Simulation summary

With DFT (r2SCAN), we obtain for LaPt4B (P6/mmm) a bulk modulus of 192 GPa. With hybrid DFT (HSE06), we obtain for RbLi2MnCl6 (P1) a calculated least direct gap of 2.06 eV. With r2SCAN+U, we obtain for Cr3Ti3Nb2O16 (P1) an elastic constant (C24) of 3.6 GPa, an elastic constant (C25) of -5.3 GPa, an elastic constant (C26) of -12.1 GPa, an elastic constant (C34) of 5.7 GPa, an elastic constant (C35) of 0.0 GPa and an elastic constant (C36) of -2.0 GPa. With DFT (r2SCAN), we obtain for U2N3 (Ia-3) a wavelength (dip in reflectance) of 700 nm and a reflectance (dip in reflectance) of 22 %. Calculations on Ba5Al2S8 (Cmce) with r2SCAN+rVV10 yield a hole mass (along c) of 0.87 m_e, a hole mass (along a) of 5.0 m_e and a hole mass (along b) of 24 m_e. With r2SCAN+SOC, we obtain for elpasolite Cs2KLuF6 a valence spin splitting of 0.00 meV, a valence spin splitting coefficient α of 0.00 eV Å, a conduction spin splitting of 0.00 meV and a conduction spin splitting coefficient α of 0.00 eV Å. Calculations on CrMnSi2 (P21) with DFT (r2SCAN) yield a quadrupole coupling size (Mn) of 19.1 MHz and a highest NQR line (Mn) of 5.60 MHz. Calculations on CaSnSe2 (P4/mmm) with r2SCAN+rVV10 yield a colour CIELAB (L*) of 75, a colour CIELAB (a*) of -3, a colour CIELAB (b*) of 2 and a colour CIELAB (C*) of 4. Calculations on MgZrPd2Cu2Al2 (P-4m2) with DFT (r2SCAN) yield a states at the Fermi level of 0.42 per eV per atom. Calculations on SrIn3Ga2 (Immm) with DFT (r2SCAN) yield a states at the Fermi level of 0.35 per eV per atom. Calculations on CaGaP (Pnma) with DFT (r2SCAN) yield a states at the Fermi level per eV per atom of its element (Ca 3d) of 0.038, a states at the Fermi level per eV per atom of its element (Ga 4s) of 0.011, a states at the Fermi level per eV per atom of its element (Ga 4p) of 0.059 and a states at the Fermi level per eV per atom of its element (P 3p) of 0.024. With r2SCAN+U, we obtain for CrV2O6 (Pc) a nearest neighbours (V–O) of 1.73 Å and a nearest neighbours (Cr–O) of 1.92 Å. Calculations on Ba4FeGa2S6F4 (Pnma) with DFT (r2SCAN) yield a formation energy of -2.42 eV per atom. Calculations on Mg3MnI8 (R-3m) with r2SCAN+U+rVV10 yield a nearest neighbours (Mg–I) of 2.92 Å and a nearest neighbours (Mn–I) of 2.92 Å. With DFT (r2SCAN), we obtain for Ca8Cu2In (C2/m) a quadrupole coupling size (In) of 6.79 MHz and a highest NQR line (In) of 1.07 MHz. Calculations on KGaTe3 (P1) with r2SCAN+rVV10 yield a distance to the next valence band of 0.19 eV.